First-principles data

With DFT (r2SCAN), we obtain for an O atom (bonded to 1 In, 1 Ga and 1 Zn; to 1 In, 1 Ga and 2 Zn without the defect; 2.98 Å from the defect) at an O vacancy (charge +2; the missing O was bonded to 2 In and 1 Ga; nearest metals In at 2.4 Å, In at 2.5 Å, Ga at 2.9 Å, Ga at 3.0 Å and Zn at 3.1 Å) in amorphous InGaZnO4 of low density (5.53 g/cm³) (remark: such values missed their lab check; a learned potential made the glass) a C_Q (e²qQ/h) of ¹⁷O of 5.30 MHz and a η (EFG) of 0.55.